Computed values

Formula; Space group; System; Functional; Remark; Misfit volume per P solute atom with respect to the pure host [Å3]
Cu; Fm-3m; ordered alloy with P on 1 of 16 Cu sites, neutral Cu15P cell of symmetry Im-3m; r2SCAN meta-GGA; good to about 1 Å³; 1.0